We ran r2SCAN on F substituting for O (2-fold site) in Al5N3O3 in Pmm2 (1 in 12) and found that its calculated widest band gap in the vicinity of the Fermi level is 4.317 eV and its calculated energy separation between the highest filled and lowest empty states is 0.000 eV.
When the (11-20) surface of YCuSi in P-6m2 (8.1 Å film) is calculated with TM, the density of states within about 0.2 eV of the Fermi energy is 0.550 states/eV per atom.
We ran MS2 on the point defect Mn_Pd in pyrite-type palladium diselenide (on 1 of 8 sublattice sites) and found that its density of states within about 0.4 eV of the Fermi energy is 0.579 states/eV per atom.
We ran r2SCAN on Ba substituting for La in La2Ir3CoSi4 in P-4m2 (1 in 6) and found that its substitution energy is 1.8 eV.
When AgCu3Ge4P4S4 in R3m is calculated with PET-MAD-S 1.6 (machine-learned potential), the B0 is 74 GPa.
When AlZr3O in Cmcm is calculated with PBEsol, the θD from elastic constants is 446.2 K.
When BiMg5 in R32 is calculated with MACE-MPA-0 (machine-learned potential), the V/N is 24 Å^3/atom.
We ran r²SCAN+rVV10 on the neutral point defect W_i in MoTiW2Se8 in Pmm2 (24-site supercell) (remark: doubtful: the cells may differ in a second way, such as a distortion that only some of them made, so their differences needn't come from the stated change) and found that its density of states within about 0.4 eV of the Fermi energy is 0.354 states/eV per atom.
We ran evGW0@r²SCAN on chalcopyrite ZnGeP2 in I-42d and found that its calculated widest band gap in the vicinity of the Fermi level is 1.688 eV and its calculated energy separation between the highest filled and lowest empty states is 1.688 eV. In the lab, it shows a band gap of 2.1 eV (single crystal, 300 K).
We ran HSE06 on the (010) face of AgNiSe3 in C2/m (film thickness 5.8 Å) (remark: doubtful: it includes the strain energy of another functional's geometry) and found that its E_surf is 0.6 J m⁻².
When the point defect Cd_Ga (site 1 of 7) in Ga7P3Sb4 in Cm (on 1 of 21 sublattice sites) is calculated with r2SCAN, the length of lattice vector a is 7.151 Å, the b-axis length is 4.129 Å, the cell parameter along the c axis is 24.02 Å, the average of the 4 shortest interatomic distances from the doping site is 2.712 Å and the volumetric strain based on volume per atom is 0.617 %.
We ran r²SCAN+rVV10 on the (101) surface of Nb4CoAs in P4/mcc (3.9 Å film) and found that its E_surf is 2.3 J m⁻².
When PdCrO4 in I41md is calculated with r2SCAN, the V/N is 10 Å^3/atom.
We ran PBEsol on the neutral point defect P_i in stillwellite-type lead borophosphate (supercell size: 24 atoms, reference: pure elements) and found that its ΔEf is 4.2 eV.
We ran r2SCAN on the neutral point defect Va_O in AuRb5O2Po in P4/mmm (36-site supercell) and found that its calculated widest band gap in the vicinity of the Fermi level is 0.679 eV and its calculated energy separation between the highest filled and lowest empty states is 0.679 eV.
When a (0001) surface slab of PdCo3 (roughly 8 Å in thickness, outermost Pd sites occupied by Cu) is calculated with PBEsol+SOC, the WF is 5.0 eV.